C7H6N4Se3 (P-1), same cell size and shape as C7H6N4S3; HSE12s; calculated band gap 2.2 eV
A15 V3Sn, under uniaxial strain of -3.6% in the [111] direction, other dimensions fixed; BEEF-vdW; calculated band gap 0.0 eV; vs experimental value: unstrained V3Sn (A15, Pm-3n): band gap 0 eV (a metal, no gap)
TaNb5C6 (Amm2), same cell size and shape as TaNb5N6; r²SCAN; calculated band gap 0.0 eV
Ge2Bi2S2Te3 (R3m), under biaxial strain of -1.6% in the (0001) plane; OFR2; calculated band gap 0.5 eV
SnMg2F6 (P-62m); GGA-PBEsol; calculated band gap 3.9 eV
Pt4Ni5 (I4/mmm), under biaxial strain of +1.6% in the (001) plane, other dimensions fixed; BEEF-vdW; calculated band gap 0.0 eV
Pb2Cd3SeTe4 (Immm); HSE06; calculated band gap 0.0 eV
Cu6BiSbSe8 (Amm2), under biaxial strain of +2.4% in the (001) plane; r²SCAN; calculated band gap 0.0 eV
AuGa2PSe2 (I-4m2); HSE06; calculated band gap 0.6 eV
TaPt3 (Pm-3m), under biaxial strain of +1% in the (110) plane; HSE06; calculated band gap 0.0 eV
Mg2Ge3 (C2/m); HSE06; calculated band gap 0.0 eV
BaSBr (C2/m); TASK; calculated band gap 3.2 eV